Simulation summary

Calculations on BaHfP2O8 (C2/m, #12) with mBEEF (remark: doubtful: it includes the strain energy of another functional's geometry) yield a formation energy from the elements of -3.23 eV/atom.
With HSE, we obtain for Mn2Zr2CGe2 (I4/mmm, #139) (remark: doubtful: it includes the strain energy of another functional's geometry) a formation energy from the elements of -0.55 eV/atom.
With mBEEF, we obtain for Ba2V3O9 (P2_1, #4) (remark: doubtful: it includes the strain energy of another functional's geometry) a formation energy from the elements of -2.98 eV/atom.
With BEEF-vdW, we obtain for Sc4O5 (I4/m) (remark: doubtful: it includes the strain energy of another functional's geometry) a formation energy from the elements of -3.26 eV/atom.